First-principles data

PBEsol ΔSCF on r²SCAN+rVV10 geometries run on (101)-oriented α-cristobalite SiO2 with a single-silanol surface concentration of 4.9 × 10¹⁴ cm⁻², C atom (in a molecule with no bond to the surface; bonded to 3 H and C; one of 3 alike) of intact adsorbed tBuNH2, coverage 0.61 per nm² (remark: its lab check passed, but had no case like this) finished: C 1s binding energy (referenced to the vacuum level of the adsorbate-free surface, calibrated to one measured line) = 290.42 eV
HSE06 ΔSCF on r²SCAN+rVV10 geometries run on OH-terminated m-ZrO2(001) (7.5 bridging OH nm⁻²), C atom (in CH3AlCl; bonded to 3 H and Al) of the adsorbed product of the step O-H* + AlMe2Cl → O-AlMeCl* + CH4, coverage 0.93 per nm² (remark: its lab check passed, but had no case like this; the product may have lower forms) finished: C 1s binding energy (referenced to the vacuum level of the adsorbate-free surface, calibrated to one measured line) = 288.02 eV
HSE06 ΔSCF on r²SCAN+rVV10 geometries run on bare Cu2O(111) surface, C atom (in CH3; bonded to 3 H, and to O of the surface) of reacted AlMe2(OiPr) (split into C4H10AlO (on Cu and O) and CH3 (on O)), coverage 0.81 per nm² (remark: its lab check passed, but had no case like this; another termination may be more stable; the surface is metastable, as it has a lower form; includes a rearrangement of the slab; other products may be lower; less sure, as electrons probably drifted into a level that the hole pulls down) finished: C 1s binding energy (referenced to the vacuum level of the adsorbate-free surface, calibrated to one measured line) = 291.47 eV
r²SCAN ΔSCF on r²SCAN+rVV10 geometries run on amorphous InGaZnO4 with 6.9 OH per nm², C atom (in C8H18N2W; bonded to 3 H and C; one of 6 alike) of the adsorbed product of the step O-H* + O-W(NtBu)2(NMe2)* → (O)2W(NtBu)2* + HNMe2 (earlier: W(NtBu)2(NMe2)2 binds at O-H and loses NMe2 as HNMe2), coverage 0.86 per nm² (remark: its lab check passed, but had no case like this; one small patch, and a learned potential made the glass; the surface is metastable, as it has a lower form; the product may have lower forms) finished: C 1s binding energy (referenced to the vacuum level of the adsorbate-free surface, calibrated to one measured line) = 289.66 eV
r²SCAN ΔSCF on r²SCAN+rVV10 geometries run on amorphous Al2O3 with 7.2 OH groups/nm², C atom (in a molecule with no bond to the surface; bonded to 2 F and 2 C; one of 4 alike) of intact adsorbed octafluorocyclobutane, coverage 0.90 per nm² (remark: its lab check passed, but had no case like this; one small patch, and a learned potential made the glass; the surface is metastable, as it has a lower form; a bond of the surface opens) finished: C 1s binding energy (referenced to the vacuum level of the adsorbate-free surface, calibrated to one measured line) = 296.20 eV
RPBE ΔSCF on r²SCAN+rVV10 geometries run on bare Ru(0001), C atom (bonded to 4 C; C-C 1.52 to 1.54 Å) of intact adsorbed 2,2,6,6-tetramethyl-3,5-heptanedione (enol), coverage 0.63 per nm² (remark: its lab check passed, but had no case like this) finished: C 1s core-level binding energy (CLBE, Fermi-level reference, aligned to one measured peak) = 285.26 eV
r²SCAN ΔSCF on r²SCAN+rVV10 geometries run on (-111)-oriented monoclinic HfO2 after surface hydroxylation (2.3 × 10¹⁴ terminal and 2.3 × 10¹⁴ bridging OH groups/cm²), C atom (in C12H30N4W; bonded to N and 3 C; C-N 1.44 Å, C-C 1.53 to 1.54 Å) of reacted W(NtBu)2(NMe2)2 (turned into C12H31N4OW (with OH from the slab, on Hf and O)), coverage 0.57 per nm² (remark: its lab check passed, but had no case like this; other products may be lower) finished: C 1s binding energy (referenced to the vacuum level of the adsorbate-free surface, calibrated to one measured line) = 291.33 eV
PBEsol ΔSCF on r²SCAN+rVV10 geometries run on fluorinated wurtzite ZnO(0001), with 5.6 bridging F per nm², C atom (in C2H3O2; bonded to 2 O and C) of reacted acetic acid (split into C2H3O2 (on Zn) and H (on F)), coverage 0.92 per nm² (remark: its lab check passed, but had no case like this; the slab has an unscreened polarization field; the slab's own field lowers the top's lines by roughly 0.2 eV against the substrate's; other products may be lower; less sure, as electrons probably drifted into a level that the hole pulls down) finished: C 1s binding energy (referenced to the vacuum level of the adsorbate-free surface, calibrated to one measured line) = 293.74 eV
r²SCAN ΔSCF on r²SCAN+rVV10 geometries run on Si(100)-(2×1) with two Cl atoms per dimer, one at each end, C atom (in CH3Zn; bonded to 3 H and Zn) of reacted ZnMe2 (split into CH3ClZn (with Cl from the slab, with no bond to the surface) and CH3 (on Si)), coverage 0.85 per nm² (remark: its lab check passed, but had no case like this; other products may be lower) finished: C 1s binding energy (referenced to the vacuum level of the adsorbate-free surface, calibrated to one measured line) = 289.16 eV
r²SCAN ΔSCF on r²SCAN+rVV10 geometries run on adsorbate-free β-Ga2O3(010), C atom (in C4H10Al; bonded to 3 H and C; 2.5 Å above the adsorbate-free surface's top heavy atom) of reacted AlEt3 (split into C4H10Al (on Ga and O) and C2H5 (on Ga)), coverage 0.73 per nm² (remark: its lab check passed, but had no case like this; the surface is metastable, as it has a lower form; other products may be lower) finished: C 1s binding energy (referenced to the vacuum level of the adsorbate-free surface, calibrated to one measured line) = 290.05 eV
PBEsol ΔSCF on r²SCAN+rVV10 geometries run on bare Rh(111), C atom (in C2H5; bonded to 2 H and C, and to Rh of the surface; one of 2 alike) of the adsorbed product of the step ZnEt* → Zn* + Et* (earlier: ZnEt2 dissociates at its bond to Et), coverage 1.01 per nm² (remark: its lab check passed, but had no case like this; the product may have lower forms) finished: C 1s core-level binding energy (CLBE, Fermi-level reference, aligned to one measured peak) = 283.12 eV
PBEsol ΔSCF on r²SCAN+rVV10 geometries run on bare Cu(111), C atom (in a molecule with no bond to the surface; bonded to H, N and C; one of 2 alike) of intact adsorbed pyrrole, coverage 1.14 per nm² (remark: its lab check passed, but had no case like this; a charge-transfer final state, so the main line may lie higher) finished: C 1s core-level binding energy (CLBE, Fermi-level reference, aligned to one measured peak) = 285.32 eV
RPBE ΔSCF on r²SCAN+rVV10 geometries run on adsorbate-free CoSi2(111) cut to expose an intact Si-Co-Si sandwich layer, C atom (bonded to H and 2 C; one of 3 alike) of intact adsorbed NiCp2, coverage 0.91 per nm² (remark: its lab check passed, but had no case like this; partly dissociated, with a bond stretched by over 18%) finished: C 1s core-level binding energy (CLBE, Fermi-level reference, aligned to one measured peak) = 283.72 eV
HSE06 ΔSCF on r²SCAN+rVV10 geometries run on Si0.5Ge0.5(100)(2×1) surface with one chlorine atom bonded to each end of every dimer, C atom (in C2H5Zn; bonded to 2 H, C and Zn) of reacted ZnEt2 (split into C2H5ClZn (with Cl from the slab, on Cl) and C2H5 (on Ge)), coverage 0.82 per nm² (remark: its lab check passed, but had no case like this; one random arrangement of the alloy; other products may be lower) finished: C 1s binding energy (referenced to the vacuum level of the adsorbate-free surface, calibrated to one measured line) = 289.26 eV
PBEsol ΔSCF on r²SCAN+rVV10 geometries run on amorphous Ta2O5 with 4.7 OH groups/nm², C atom (in C9H24N3Zr; bonded to 2 H, N and C; one of 3 alike) of the adsorbed product of the step O-H* + Zr(NEtMe)4 → O-Zr(NEtMe)3* + HNEtMe, coverage 0.79 per nm² (remark: its lab check passed, but had no case like this; one small patch, and a learned potential made the glass; the surface is metastable, as it has a lower form; the product may have lower forms) finished: C 1s binding energy (referenced to the vacuum level of the adsorbate-free surface, calibrated to one measured line) = 290.05 eV
PBEsol ΔSCF on r²SCAN+rVV10 geometries run on bare Ir(111), C atom (bonded to N and 3 C) of intact adsorbed Ta(NtBu)(NEt2)3, coverage 0.63 per nm² (remark: its lab check passed, but had no case like this) finished: C 1s core-level binding energy (CLBE, Fermi-level reference, aligned to one measured peak) = 285.87 eV